| Formula | System | Functional | Remark | Highest zone-center phonon [cm⁻¹] |
|---|---|---|---|---|
| MoSSe | ultrathin sheet, +2% in-plane biaxial strain | Stillinger-Weber (force field) | without LO-TO splitting | 479 |